When the surface reaction N(CH$_{3}$)$_{2}$(ads) + H$_{2}$O(ads) → HN(CH$_{3}$)$_{2}$(ads) + OH(ads) on Mo(321) is calculated with RPBE//rev-vdW-DF2 (remark: not checked against measurements), the reaction energy (each species adsorbed separately) is -0.57 eV.

When the reaction Ru(PF3)* → Ru* + PF3* on Ru(0001) precovered with 9.8 O per nm² (1.02 nm² cell) is calculated with optB88-vdW//rev-vdW-DF2 (remark: this method puts whole depositions too far uphill; the layer rearranges into a higher form than its reference, and a lower one may exist), the reaction energy (each species adsorbed separately) is 0.12 eV.